crystal; space group; functional; isotropic Eliashberg Tc [K]
In2Pb4Sn; R-3m; isotropic Eliashberg theory in PBEsol; 5.4
Yb2IrIn8; P4/mmm; isotropic Eliashberg theory in PBEsol; 0.0